Simulation summary

## Ga7N4As3 [#160]
DFT-PBE results
mean density of states in a window of roughly ±0.4 eV centred on E_F: 0.131 states/eV per atom

## PbHg3Te4 [#8]
DFT-PBEsol results
density: 7.984 g/cc
mean nearest-neighbour (NN) spacing: 2.834 angstrom
lattice parameter along the a axis: 16.40 angstrom
lattice parameter b: 4.548 angstrom
c: 7.515 angstrom
lattice angle β of the conventional cell: 101.7 °

## MoHf2CN2 [#156], under biaxial strain of -1.5% in the (0001) plane, other dimensions fixed
PBE+rVV10L results
mean density of states in a window of roughly ±0.2 eV centred on E_F: 0.342 states/eV per atom
E_strain: 9.956 meV per atom
direction-averaged in-plane stress σ_ip (positive for tension): -9.541 GPa

## GeBiGaTe4, free-standing 2D crystal
DFT-HSE06 results
remark: doubtful: this k-mesh is coarse for a metal
E_vac − E_F: 5.1 eV

## Ge2Si [#119], (110) in-plane biaxial strain of -1%
DFT-r2SCAN results
hole effective mass m_h* harmonically averaged over directions: 0.133 mₑ
E_strain: 2.408 meV per atom
direction-averaged in-plane stress σ_ip (positive for tension): -1.651 GPa

## TiNb2Hf2C5 [#107], pressure: 4 GPa
SCAN results
calculated electronic band gap: 0.0 eV

## ordered MoS0.5Se1.5 [#187]
PBE+D3(BJ) results
electron band mass: 0.67 mₑ

## MoW5N6 [#187], (0001) in-plane biaxial strain of +1.5%
DFT-PBEsol results
mean density of states in a window of roughly ±0.4 eV centred on E_F: 0.557 states/eV per atom